Simulation summary

Mg4IrAg2 (R-3m)
functional: DFT-r2SCAN
cell volume per atom: 18.7 Å³ per atom